Calculated properties

When Cu3GeCl2F6 [C2/m, No. 12] is calculated with r²SCAN+U, the principal EFG component V_zz at the Ge site is 1.17 ×10²¹ V/m², the η_Q(Ge) is 0.12, the Ge quadrupolar coupling magnitude is 5.54 MHz, the max. NQR freq. (Ge) is 0.922 MHz, the principal EFG component V_zz at the Cl site is 12.5 ×10²¹ V/m² and the η_Q(Cl) is 0.51.

We ran r²SCAN on ordered Hf0.25Zr0.75Fe [P4/mmm, No. 123] and found that its principal EFG component V_zz at the Hf site is 4.93 ×10²¹ V/m², its η_Q(Hf) is 0.00, its Hf quadrupolar coupling magnitude is 402 MHz and its max. NQR freq. (Hf) is 86.1 MHz.

We ran r²SCAN+U on TlMgPuCl6 [P-31c, No. 163] and found that its principal EFG component V_zz at the Tl site is -2.54 ×10²¹ V/m², its η_Q(Tl) is 0.23, its principal EFG component V_zz at the Mg site is -0.072 ×10²¹ V/m², its η_Q(Mg) is 0.54, its Mg quadrupolar coupling magnitude is 0.347 MHz and its max. NQR freq. (Mg) is 0.099 MHz.

When LiTl2YBr6 [P21/c, No. 14] is calculated with r²SCAN+rVV10, the principal EFG component V_zz at the Li site is -0.01 ×10²¹ V/m², the η_Q(Li) is 0.66, the Li quadrupolar coupling magnitude is 0.0097 MHz, the max. NQR freq. (Li) is 0.0052 MHz, the principal EFG component V_zz at the Tl site is -3.79 ×10²¹ V/m² and the η_Q(Tl) is 0.42.

When SrMg4AgZn2 [R-3m, No. 166] is calculated with r²SCAN, the principal EFG component V_zz at the Sr site is -1.60 ×10²¹ V/m², the η_Q(Sr) is 0.00, the Sr quadrupolar coupling magnitude is 11.8 MHz, the max. NQR freq. (Sr) is 1.97 MHz, the principal EFG component V_zz at the Ag site is 3.02 ×10²¹ V/m² and the η_Q(Ag) is 0.00.

When YCo2As2 [P4/nmm, No. 129] is calculated with r²SCAN, the principal EFG component V_zz at the Y site is -0.57 ×10²¹ V/m² and the η_Q(Y) is 0.00.

We ran r²SCAN on Y3InN2 [P63/mmc, No. 194] and found that its principal EFG component V_zz at the In site is -32.0 ×10²¹ V/m², its η_Q(In) is 0.00, its In quadrupolar coupling magnitude is 597 MHz, its max. NQR freq. (In) is 99.5 MHz, its principal EFG component V_zz at the N site is 0.31 ×10²¹ V/m² and its η_Q(N) is 0.00.

We ran r²SCAN on CsAl(SeO4)2 [P-3, No. 147] and found that its principal EFG component V_zz at the Cs site is 5.56 ×10²¹ V/m², its η_Q(Cs) is 0.00, its Cs quadrupolar coupling magnitude is 0.461 MHz, its max. NQR freq. (Cs) is 0.099 MHz, its principal EFG component V_zz at the Al site is -0.025 ×10²¹ V/m² and its η_Q(Al) is 0.00.